First-principles data

- B4MnRe (Pmmn), (101) surface: r²SCAN specific surface energy 2.96 J m-2
- InNaP2Sn (R3m), (11-20) surface: r2SCAN+rVV10 specific surface energy 0.95 J m-2
- N4YZr5 (C2/m), (100) surface: r²SCAN specific surface energy 1.51 J m-2
- AlNb6Rh (Pm-3), (211) surface: r²SCAN specific surface energy 2.40 J m-2